DFT results

According to DFT-PBEsol, Cd6S5Te (P3m1) (-1.5% biaxial strain in the (0001) plane) has a ΔE vs. the undeformed cell of 3.953 meV atom⁻¹ and an average of the two in-plane principal stresses (tension taken as positive) of -1.438 GPa.

At the rev-vdW-DF2 level, AlB3N4 (P-6m2) (at 2 GPa) shows a density of states N(E) averaged over approximately E_F ± 0.4 eV of 0.152 states/eV per atom.

According to DFT-PBE, GeSc2Se2Te2 (I-4m2) (-3.6% biaxial strain in the (001) plane) has a ΔE vs. the undeformed cell of 33.50 meV atom⁻¹ and an average of the two in-plane principal stresses (tension taken as positive) of -6.153 GPa.

According to Stillinger-Weber (force field), Hg3SeTe2 (P3m1) (-3.6% uniaxial strain along [0001]) has a ΔE vs. the undeformed cell of 6.411 meV atom⁻¹ and a uniaxial normal stress (compression negative) of -1.750 GPa.

At the PBE+D3 level, Al3PAs2 (Imm2) (-1.5% uniaxial strain along [010], other dimensions held) shows a hole conductivity effective mass (directional harmonic mean) of 0.277 m_e.

According to CHGNet 0.3.0 (machine-learned potential), NiCo5 (P2/m) (-0.75% biaxial strain in the (001) plane) has a ΔE vs. the undeformed cell of 1.068 meV atom⁻¹ and an average of the two in-plane principal stresses (tension taken as positive) of -2.052 GPa.

According to DFT (LDA), Zn2SSe (Cm) (+3.6% shear strain between [001] and [010]) (remark: doubtful: the differences between the cells may be largely numerical noise or rounding) has a conduction-band effective mass of 0.13 m_e.

At the PET-OMat-S (machine-learned potential) level, CuAlSn (I4mm) shows an E_form of 0.1 eV per atom.

At the DFT-PBE level, TiSnSi2O8 (Immm) shows a ρ of 4.970 g/cc, an average nearest-neighbor distance of 1.846 Å, a unit cell dimension a of 5.761 Å, a length of lattice vector b of 6.326 Å, a c-axis length of 6.431 Å and a ⟨d⟩ from the Ti site to its 6 NNs of 1.969 Å.

At the SCAN level, Cs6OBr4 (R-3c) (remark: doubtful) shows a hole conductivity effective mass (directional harmonic mean) of 8.284 m_e.

According to DFT-PBE, LiRbH2 (P4/mmm) has a lowest optical phonon frequency at Γ (imaginary shown as negative) of -567.6 cm^-1, a direction-averaged optical dielectric constant of 3.270, a direction-averaged n(0) of 1.808 and a birefringence Δn (n_e − n_o) of -0.044.

According to PET-OMAD-S (machine-learned potential), La-123 (La-123) (+3% uniaxial strain along [001], other dimensions held) has a ΔE vs. the undeformed cell of 5.126 meV atom⁻¹ and a uniaxial normal stress (compression negative) of 3.834 GPa.

At the DFT-HSE06 level, NbTaO5 (Pm) (+2% uniaxial strain along [001]) shows a theoretical E_g of 3.5 eV.

At the PBEsol+D3(BJ) level, ZnMgO2 (Pmc2_1) shows an energy per atom referenced to the Cm atomic arrangement of -1.684 meV atom⁻¹.

According to PET-OMat-S (machine-learned potential), Ni2Pd3CoFe2 (Amm2) has a lowest optical phonon frequency at Γ (imaginary shown as negative) of 95.36 cm^-1.

According to DFT-PBEsol, Rh2Co4CuAl7 (Amm2) (+3.6% shear strain between [100] and [010]) has a density of states N(E) averaged over approximately E_F ± 0.4 eV of 0.443 states/eV per atom and a ΔE vs. the undeformed cell of 6.579 meV atom⁻¹.